Computed values

Calculations on the neutral point defect v_Bi in K3Bi7O9Se3 (P6_3) (Bi-rich chemical potentials) with r²SCAN yield a defect formation energy of 2.2 eV.